Computed values

| Formula | Space group | System | Functional | Result |
|---|---|---|---|---|
| ordered AlSb₀.₁₂₅As₀.₈₇₅ | F-43m, #216 | silver interstitial defect, ordered alloy | r²SCAN | QTAIM charge of the Ag atom with the defect in the +1 charge state -0.09 e |
| arsenic triselenide | C2/m, #12 | silver interstitial defect | r2SCAN+rVV10 | QTAIM charge of the Ag atom with the defect in the +1 charge state 0.41 e; QTAIM charge of the Ag atom with the defect in the -1 charge state 0.40 e; QTAIM charge of the Ag atom with the defect in the -3 charge state 0.25 e |
| ordered Hf₀.₅Zr₀.₅O₂ | P2₁, #4 | silver substituting for hafnium, ordered alloy | r²SCAN | QTAIM charge of the Ag atom with the defect in the +1 charge state 1.46 e; QTAIM charge of the Ag atom with the defect in the 0 charge state 1.35 e; QTAIM charge of the Ag atom with the defect in the -1 charge state 1.24 e; QTAIM charge of the Ag atom with the defect in the -2 charge state 1.05 e; QTAIM charge of the Ag atom with the defect in the -3 charge state 0.70 e |